Simulation summary

Lu$_2$MoO$_6$ (110) (C2/c, no. 15) | band alignment (HSE06, as a correction to r²SCAN) (remark: about 1.5 eV less on a face of like energy) | barrier for holes from cubic SiC by HSE06: 2.47 eV
LaHfSbO$_6$ (0001) (P312, no. 149) | band alignment (HSE06, as a correction to r²SCAN) (remark: about 2.1 eV more on a face of like energy) | barrier for holes from cubic SiC by HSE06: -0.41 eV
cubic perovskite LaAlO$_3$ (110) | band alignment (HSE06, as a correction to r²SCAN) (remark: about 1.5 eV less on a face of like energy; the crystal distorts in a learned potential) | barrier for holes from cubic SiC by HSE06: 0.85 eV | limiting barrier from cubic SiC by HSE06 at the most stable face: 0.85 eV